Computed values

Cu2InS3 in Fdd2, orthorhombic by r2SCAN → resistivity times mean free path along worst axis 37.4 ×10⁻¹⁶ Ω m²
La2N5W2 in P4/mmm, tetragonal by r2SCAN → resistivity times mean free path along worst axis 25.9 ×10⁻¹⁶ Ω m²